Cu₂Au₂TiO₄ [P2₁/m, No. 11] by r²SCAN+U => crystal density 9.56 g/cm³, decomposition energy (negative if stable) 84 meV/atom, N(EF) 0.14 per eV per atom
ZrTi₂Co [Cmcm, No. 63] by DFT-PBEsol => volume per atom 16 A^3/atom
CaRh₂Se₄ [Pnma, No. 62] by DFT-r2SCAN => crystal density 6.60 g/cm³, E_coh 4.27 eV/atom
GaNbWO₆ [P2₁, No. 4] by DFT-r2SCAN => calculated E_gap 1.3 eV
TlAuO₂ [Cmcm, No. 63] by DFT-r2SCAN => net spin moment 0.0 μB/atom
ZnMn₂SiS₅ [Cmm2, No. 35] by DFT-r2SCAN => net spin moment 0.0 μB/atom
LuFe₄Si₂ [Cmmm, No. 65] by DFT-r2SCAN => ΔEf -0.3 eV/atom
Cu2Ti2O5 [Cm] by DFT-r2SCAN => volume per atom 13 A^3/atom